Simulation summary

With r2SCAN+rVV10, we obtain for RbAg3GeS4 (space group P21/m) a ⟨q_Bader⟩(Rb) of 0.86 e, a ⟨q_Bader⟩(Ag) of 0.36 e, a ⟨q_Bader⟩(Ge) of 1.40 e and a ⟨q_Bader⟩(S) of -0.83 e. With r2SCAN+rVV10, we obtain for BiCmBr6 (space group C2) a ⟨q_Bader⟩(Bi) of 1.52 e, an average QTAIM charge on Cm of 1.93 e and a ⟨q_Bader⟩(Br) of -0.58 e. Calculations on B4H10 (space group P21/c) with r2SCAN+rVV10 yield a ⟨q_Bader⟩(B) of 1.52 e and a ⟨q_Bader⟩(H) of -0.61 e. Calculations on ZnGa4Al (space group C2/c) with r²SCAN yield a ⟨q_Bader⟩(Zn) of -0.08 e, a ⟨q_Bader⟩(Ga) of -0.19 e and a ⟨q_Bader⟩(Al) of 0.84 e. Calculations on Ba4ZnIr2O10 (space group Cmc21) with r²SCAN yield a ⟨q_Bader⟩(Ba) of 1.61 e, a ⟨q_Bader⟩(Zn) of 1.31 e, a ⟨q_Bader⟩(Ir) of 1.88 e and a ⟨q_Bader⟩(O) of -1.15 e. With r²SCAN, we obtain for Ba2PbTeO6 (space group C2/m) a ⟨q_Bader⟩(Ba) of 1.61 e, a ⟨q_Bader⟩(Pb) of 1.44 e, a ⟨q_Bader⟩(Te) of 3.35 e and a ⟨q_Bader⟩(O) of -1.33 e. With r2SCAN+rVV10, we obtain for K5AgCl6 (space group C2/m) a ⟨q_Bader⟩(K) of 0.84 e, a ⟨q_Bader⟩(Ag) of 0.62 e and a ⟨q_Bader⟩(Cl) of -0.81 e. With r²SCAN, we obtain for TaMnRu2 (space group P4/mmm) a ⟨q_Bader⟩(Ta) of 1.32 e, a ⟨q_Bader⟩(Mn) of 0.68 e and a ⟨q_Bader⟩(Ru) of -1.00 e. With r2SCAN+U, we obtain for ZnGaCrO4 (space group Imma) a ⟨q_Bader⟩(Zn) of 1.34 e, a ⟨q_Bader⟩(Ga) of 1.99 e, a ⟨q_Bader⟩(Cr) of 1.86 e and a ⟨q_Bader⟩(O) of -1.30 e. With r2SCAN+rVV10, we obtain for C14H14CdCl2N2O (space group P-1) a ⟨q_Bader⟩(N) of -1.36 e, a ⟨q_Bader⟩(H) of 0.08 e, a ⟨q_Bader⟩(Cd) of 1.16 e, a ⟨q_Bader⟩(C) of 0.21 e, a ⟨q_Bader⟩(O) of -1.17 e and a ⟨q_Bader⟩(Cl) of -0.67 e. Calculations on CuAl (space group I41/amd) with r²SCAN yield a ⟨q_Bader⟩(Cu) of -0.91 e and a ⟨q_Bader⟩(Al) of 0.91 e. With r2SCAN+U+rVV10, we obtain for MoF4 (space group P1) a ⟨q_Bader⟩(Mo) of 2.62 e and a ⟨q_Bader⟩(F) of -0.66 e. Calculations on La2Pd4AuGa3 (space group P-4m2) with r²SCAN yield a ⟨q_Bader⟩(La) of 1.63 e, a ⟨q_Bader⟩(Pd) of -0.79 e, a ⟨q_Bader⟩(Au) of -0.68 e and a ⟨q_Bader⟩(Ga) of 0.19 e. With r²SCAN, we obtain for RuRhInSn (space group Pmmm) a ⟨q_Bader⟩(Ru) of -0.61 e, a ⟨q_Bader⟩(Rh) of -0.71 e, a ⟨q_Bader⟩(In) of 0.70 e and a ⟨q_Bader⟩(Sn) of 0.63 e. With r²SCAN, we obtain for Zr2TiNiPd3As4 (space group Pm) a ⟨q_Bader⟩(Zr) of 1.69 e, a ⟨q_Bader⟩(Ti) of 1.46 e, a ⟨q_Bader⟩(Ni) of -0.12 e, a ⟨q_Bader⟩(Pd) of -0.50 e and a ⟨q_Bader⟩(As) of -0.80 e. With r2SCAN+rVV10, we obtain for Ba2Ca2Sb2O (space group I4/mmm) a ⟨q_Bader⟩(Ba) of 1.30 e, a ⟨q_Bader⟩(Ca) of 1.43 e, a ⟨q_Bader⟩(Sb) of -1.96 e and a ⟨q_Bader⟩(O) of -1.54 e. With r²SCAN, we obtain for Nb2CrCo3 (space group R-3m) a ⟨q_Bader⟩(Nb) of 0.89 e, a ⟨q_Bader⟩(Cr) of 0.21 e and a ⟨q_Bader⟩(Co) of -0.66 e. With r2SCAN+rVV10, we obtain for Lu3SCl7 (space group P3m1) a ⟨q_Bader⟩(Lu) of 2.09 e, a ⟨q_Bader⟩(S) of -1.22 e and a ⟨q_Bader⟩(Cl) of -0.72 e. Calculations on KHgF4 (space group I4/mcm) with r²SCAN yield a ⟨q_Bader⟩(K) of 0.91 e, a ⟨q_Bader⟩(Hg) of 1.61 e and a ⟨q_Bader⟩(F) of -0.63 e. With r2SCAN+U, we obtain for Cr2UTcO8 (space group Cmmm) a ⟨q_Bader⟩(Cr) of 1.92 e, a ⟨q_Bader⟩(U) of 2.97 e, a ⟨q_Bader⟩(Tc) of 2.11 e and a ⟨q_Bader⟩(O) of -1.12 e. With r2SCAN+rVV10, we obtain for C24H34N4NiS4 (space group P-1) a ⟨q_Bader⟩(N) of -1.18 e, a ⟨q_Bader⟩(H) of 0.04 e, a ⟨q_Bader⟩(Ni) of 0.56 e, a ⟨q_Bader⟩(C) of 0.13 e and a ⟨q_Bader⟩(S) of -0.09 e. Calculations on RbK3Tl4Cl8 (space group R-3m) with r2SCAN+rVV10 yield a ⟨q_Bader⟩(Rb) of 0.84 e, a ⟨q_Bader⟩(K) of 0.85 e, a ⟨q_Bader⟩(Tl) of 0.73 e and a ⟨q_Bader⟩(Cl) of -0.79 e. Calculations on Sc2S3 (space group C2/c) with r²SCAN yield a ⟨q_Bader⟩(Sc) of 1.88 e and a ⟨q_Bader⟩(S) of -1.25 e. Calculations on PuGe2 (space group I41/amd) with r²SCAN yield a ⟨q_Bader⟩(Pu) of 1.31 e and a ⟨q_Bader⟩(Ge) of -0.66 e.